Computed values

Compound; Space group; Theory; Remark; Energy of mixing from LiSrP and LiBaP in the P-6m2 structure [meV/atom]
rhombohedral SrBa2Li3P3; R32; WC; doubtful: it includes the strain energy of another functional's geometry; 6.315